Simulation summary

MgB3N3Se (space group P-3) was studied in r²SCAN, where its density equals 2.58 g cm⁻³, its signed distance to the hull of all other phases (positive above) equals 29 meV atom⁻¹ and its energy of cohesion equals 6.02 eV atom⁻¹. GaTi2SiN5 (space group P-1) (non-spin-polarized) was studied in r²SCAN, where its E_f equals -1.3 eV atom⁻¹. Within r²SCAN, YCo3Si (space group I-4m2) is found to have a max. atomic moment of 1.92 μ_B, a saturation magnetization of 0.64 T, a magnitude of the spin polarisation P at the Fermi energy of 1 % and an E(lowest non-FM order) − E(FM) of 40 meV per magnetic atom. Within r²SCAN, Co7Ni2Al (space group P2/m) is found to have a shear modulus μ of 79 GPa and a Young's modulus E of 209 GPa.